Simulation summary

Al2AsP (space group P-4m2) | GW (G0W0 from PBE) | calculated band gap: 1.8 eV
MgCd2Zn3O6 (space group #146) | PBEsol | calculated band gap: 0.6 eV
W2S3Se (space group #6), free-standing 2D crystal, 2 ML | HSE06@PBE | calculated band gap: 1.8 eV
InGa3Se4 (space group P3m1) | PBE0@PBE | calculated band gap: 2.1 eV
InAlN2 (space group I-42d), (110) surface, 9.9 Å film | HSE06 | calculated band gap: 2.2 eV; vs experimental value: Al0.5In0.5N (alloy, wurtzite, P63mc): optical gap = 2.56 eV (film, sputtered on sapphire, degenerate n-type 10^20-10^21 cm-3, Burstein-Moss shifted)
Bi2SbAsSeTe5 (space group #6) | HSE06 (remark: doubtful: the step to a band edge, which was taken from another method's bands, may not hold here) | calculated band gap: 0.3 eV
Cs2CdPbBr6 (space group #123) | r2SCAN | calculated band gap: 1.8 eV
In6As5P (space group #8) | PBE | calculated band gap: 0.0 eV